Computed values

When the elementary step CH2C* + O* → CHC* + OH* on Ir(100) is calculated with harmonic transition-state theory on RPBE//rev-vdW-DF2 (remark: a stray imaginary mode, so a lower structure may lie near), the common logarithm of the rate constant of the forward reaction in s⁻¹ per site, at 200 °C and unit coverages is 3.3, the common logarithm of the rate constant of the forward reaction in s⁻¹ per site, at 300 °C and unit coverages is 5.1, the common logarithm of the rate constant of the forward reaction in s⁻¹ per site, at 400 °C and unit coverages is 6.4 and the log10(k_rev/s⁻¹) at 300 °C, per site at unit coverages is 2.5.
When the reaction HCOOH* → CHOH* + O* on Ru(0001) precovered with 1.3 COD per nm² (1.59 nm² cell, cod: 1,5-cyclooctadiene) is calculated with harmonic transition-state theory on r2SCAN+rVV10//rev-vdW-DF2 (remark: the same calculation in rev-vdW-DF2 missed its lab check on clean surfaces' barriers), the log10 kf(200 °C) in s⁻¹ is 5.5, the log10 kf(300 °C) in s⁻¹ is 6.6 and the log10 kf(400 °C) in s⁻¹ is 7.4.
We ran harmonic transition-state theory on RPBE//rev-vdW-DF2 on the reaction AlCl3* → AlCl2* + Cl* on Al/Cu-terminated θ-CuAl2(101) and found that its log10 kf(200 °C) in s⁻¹ is 12.3, its log10 kf(300 °C) in s⁻¹ is 12.4, its log10 kf(400 °C) in s⁻¹ is 12.4, its log10(k_rev/s⁻¹) at 300 °C, per site at unit coverages is 12.2 and its log10 of the reactive sticking coefficient at 300 °C is 0.0.
We ran harmonic transition-state theory on optB88-vdW//rev-vdW-DF2 on the dissociation of adsorbed SiHCl2 into adsorbed SiHCl and Cl on Rh(100) (remark: the same calculation in rev-vdW-DF2 missed its lab check on barriers; further bonds break past the saddle) and found that its log10 kf(200 °C) in s⁻¹ is 12.2, its log10 kf(300 °C) in s⁻¹ is 12.2, its log10 kf(400 °C) in s⁻¹ is 12.2 and its log10(k_rev/s⁻¹) at 300 °C, per site at unit coverages is 5.3.
When the reaction Ni(iPr-dad)2* → Ni(iPr-dad)* + iPr-dad* on Ni/Si-terminated NiSi(111) precovered with 7.8 Ni per nm² (1.54 nm² cell, iPr-dad: 1,4-diisopropyl-1,4-diazabutadiene) is calculated with harmonic transition-state theory on rev-vdW-DF2 (remark: this method missed its lab check on clean surfaces' barriers; DFT didn't follow the whole path; may be too fast, as any rise to the separated fragments isn't counted), the log10 kf(200 °C) in s⁻¹ is 2.0, the log10 kf(300 °C) in s⁻¹ is 4.1, the log10 kf(400 °C) in s⁻¹ is 5.5 and the log10 of the reactive sticking coefficient at 300 °C is 0.0.
We ran harmonic transition-state theory on r2SCAN+rVV10//rev-vdW-DF2 on the reaction Ta(HN(CH3)2)(N(CH3)2)3N* → Ta(N(CH3)2)3N* + HN(CH3)2* on N-terminated ε-TaN(10-11) (remark: the same calculation in rev-vdW-DF2 missed its lab check on barriers) and found that its log10 kf(200 °C) in s⁻¹ is 11.6, its log10 kf(300 °C) in s⁻¹ is 12.0, its log10 kf(400 °C) in s⁻¹ is 12.3 and its log10(k_rev/s⁻¹) at 300 °C, per site at unit coverages is -5.5.
We ran harmonic transition-state theory on optB88-vdW//rev-vdW-DF2 on the dissociation of adsorbed SiHF3 into adsorbed SiF3 and H on Pt(111) (remark: the same calculation in rev-vdW-DF2 missed its lab check on barriers; the path may rise further; it probably has a faster way to split; only an estimate, as no saddle converged) and found that its log10 kf(200 °C) in s⁻¹ is 7.6, its log10 kf(300 °C) in s⁻¹ is 8.3, its log10 kf(400 °C) in s⁻¹ is 8.8, its log10(k_rev/s⁻¹) at 300 °C, per site at unit coverages is -3.1 and its log10 of the reactive sticking coefficient at 300 °C is -4.4.
We ran harmonic transition-state theory on optB88-vdW//rev-vdW-DF2 on the reaction Al(Me-amd)I2* → Al(Me-amd)I* + I* on Al/Cu-terminated η2-CuAl(001) (axes b < c < a) (Me-amd: N,N'-dimethylacetamidinate) (remark: the same calculation in rev-vdW-DF2 missed its lab check on barriers) and found that its log10 kf(200 °C) in s⁻¹ is 11.0, its log10 kf(300 °C) in s⁻¹ is 11.2, its log10 kf(400 °C) in s⁻¹ is 11.4, its log10(k_rev/s⁻¹) at 300 °C, per site at unit coverages is 9.0 and its log10 of the reactive sticking coefficient at 300 °C is 0.0.